Q: What does r2SCAN+rVV10 give for the reaction Hf(MeCp)2Me(OMe) → Hf(MeCp)2(OMe)* + Me* (Hf(MeCp)2Me(OMe) = methoxo(methyl)bis(methylcyclopentadienyl)hafnium) on (0001) face of ruthenium with atomic oxygen adsorbed in one of every four hcp hollows (2×2 periodicity) (lateral cell area: 1.01 nm²) (remark: crowded by its periodic images)?
A: The Hf-C distance at the transition state (a bond that the reaction breaks) is 2.65 Å, the lower bound on the transition state's imaginary frequency is 486 cm-1 and the zero-point correction to the transition-state energy (relative to the separated reactants) is -0.03 eV.